First-principles data

Within r2SCAN+rVV10, a surface Ru atom (bonded to 9 Ru, and to F of the adsorbate; level with the adsorbate-free surface's top heavy atom) beside intact adsorbed CF2 on bare Ru(0001) (coverage 0.99 per nm²) is found to have a Ru-Ru bond length (min) of 2.56 angstrom, a maximum Ru–Ru bond length of 2.75 angstrom and a r(Ru_surf–F_ads) of 2.38 angstrom. Within DD-PBE0 on r2SCAN geometries, Mo interstitial in a-GeO₂ (q = +1, EF = Eg/2 above the VBM, average of the lowest-energy sites of all cells) (remark: not checked against measurements; a learned potential made the glass) is found to have an E_sol (ref. free Mo atom) of -5.30 eV.